According to r2SCAN+rVV10, Hf2VTe2 (I4/mmm) has a formation energy of -0.61 eV/atom.

According to r²SCAN, Cs$_4$SrS$_3$ (Cmc2$_1$) has a formation energy of -1.47 eV/atom.

At the r2SCAN+U level, Sr$_4$Mn$_4$O$_{11}$ (Cmmm) shows a formation energy of -2.55 eV/atom.

At the r²SCAN level, PrCuS2 (P21/c) shows a formation energy of -1.61 eV/atom.